Computed values

Compound & Symmetry & System & Functional & Remark & Result \\
\hline
NiAs-type IrSn & - & +1.5% equibiaxial strain in (11-20), other strain components zero & HSE06 & - & density of states within about 0.2 eV of the Fermi level 0.294 states/eV per atom; mean Fermi velocity 10.35 10⁵ m/s; energy relative to the unstrained cell 10.45 meV/atom; mean in-plane stress, positive in tension 5.634 GPa \\
Al$_{3}$BInSb$_{5}$ & #160 & - & optB88-vdW & - & density of states within about 0.2 eV of the Fermi level 0.046 states/eV per atom \\
BaIn$_{3}$Li & #119 & - & PBEsol & - & density of states within about 0.2 eV of the Fermi level 0.430 states/eV per atom; shear modulus (Hill average) 23.77 GPa; Young's modulus (Hill average) 58.52 GPa; elastic constant C11 68.93 GPa; elastic constant C12 12.72 GPa; elastic constant C13 24.66 GPa \\
Ge$_{4}$Lu$_{2}$Mn$_{3}$Ni & #21 & - & v2-sregTM & - & density of states within about 0.2 eV of the Fermi level 0.518 states/eV per atom; spin polarisation near the Fermi level 1.81 %; largest spin moment on one atom 2.327 μB \\
GeTa & #225 & - & r²SCAN & - & density of states within about 0.2 eV of the Fermi level 0.579 states/eV per atom; mean Fermi velocity 6.247 10⁵ m/s \\
CoFe$_{2}$Ge & #123 & lattice fixed to that of Fe$_{2}$SiGe & HSE06 & - & density of states within about 0.2 eV of the Fermi level 0.270 states/eV per atom; spin polarisation near the Fermi level -34.21 %; largest spin moment on one atom 2.812 μB \\
Al$_{5}$CuNbTi & #123 & - & BEEF-vdW & - & density of states within about 0.2 eV of the Fermi level 0.741 states/eV per atom \\
AgGaZn$_{2}$ & #160 & +3.38% shear deformation between [1-100] and [11-20] & HISS & - & density of states within about 0.2 eV of the Fermi level 0.257 states/eV per atom; mean Fermi velocity 10.63 10⁵ m/s; energy relative to the unstrained cell 1.274 meV/atom; shear stress 0.435 GPa \\
ordered NbAs$_{0.5}$P$_{0.5}$ & #44 & - & HISS & - & density of states within about 0.2 eV of the Fermi level 0.104 states/eV per atom \\
La$_{2}$Si$_{2}$Te & #166 & lattice fixed to that of La$_{2}$Ge$_{2}$Te & HSEsol+SOC & - & density of states within about 0.2 eV of the Fermi level 0.284 states/eV per atom \\
AsSnTe$_{2}$Zr$_{2}$ & #115 & - & HSE06+D3(BJ) & - & density of states within about 0.2 eV of the Fermi level 0.274 states/eV per atom \\
Ta4Ga2CN & P-3m1 & - & vdW-DF3-opt1 & - & density of states within about 0.2 eV of the Fermi level 0.332 states/eV per atom \\
B$_{4}$HfTa & #191 & - & AM05 & - & density of states within about 0.2 eV of the Fermi level 0.212 states/eV per atom \\
TiCoNiAl & Pmmm & - & PBEsol & - & density of states within about 0.2 eV of the Fermi level 0.786 states/eV per atom; mean Fermi velocity 3.348 10⁵ m/s \\
AlB2-type B$_{2}$Zr & - & +1% equibiaxial strain in (10-10), other strain components zero & PBEsol & - & density of states within about 0.2 eV of the Fermi level 0.103 states/eV per atom; energy relative to the unstrained cell 3.997 meV/atom; mean in-plane stress, positive in tension 6.203 GPa \\
Au$_{2}$Mo$_{3}$Ta & #38 & - & r2SCAN+D3(BJ)-ATM+SOC & - & density of states within about 0.2 eV of the Fermi level 0.647 states/eV per atom \\
NScZr & #187 & biaxial ε$_{∥}$ = -0.75%, (11-20) plane & r2SCAN+SOC & - & density of states within about 0.2 eV of the Fermi level 0.331 states/eV per atom; energy relative to the unstrained cell 1.561 meV/atom; mean in-plane stress, positive in tension -2.116 GPa \\
CoNiPd$_{2}$ & #123 & - & HSE06 & doubtful: it relaxed to a cell whose proportions differ from the given one's by over 8% & density of states within about 0.2 eV of the Fermi level 0.376 states/eV per atom; spin polarisation near the Fermi level -53.36 %; largest spin moment on one atom 2.270 μB \\
CoNiP & P4/nmm & - & r²SCAN & - & density of states within about 0.2 eV of the Fermi level 0.236 states/eV per atom \\
Ag$_{2}$CaGaS$_{4}$ & #121 & lattice fixed to that of SrAg$_{2}$GaS$_{4}$ & HSE06 & - & density of states within about 0.2 eV of the Fermi level 0.303 states/eV per atom \\
Cl$_{5}$ORb$_{2}$W & #107 & -0.75% axial strain in the [001] direction & HSE06 & - & density of states within about 0.2 eV of the Fermi level 0.436 states/eV per atom \\
AlMoRh$_{2}$ & #123 & - & r2SCAN+rVV10 & - & density of states within about 0.2 eV of the Fermi level 0.340 states/eV per atom; mean Fermi velocity 5.734 10⁵ m/s \\
ScZrCo4 & F-43m & - & HSE06 & - & density of states within about 0.2 eV of the Fermi level 0.736 states/eV per atom \\
C$_{4}$HfMo$_{2}$Si & #156 & lattice fixed to that of TiMo$_{2}$SiC$_{4}$ & HSE06 & - & density of states within about 0.2 eV of the Fermi level 0.162 states/eV per atom \\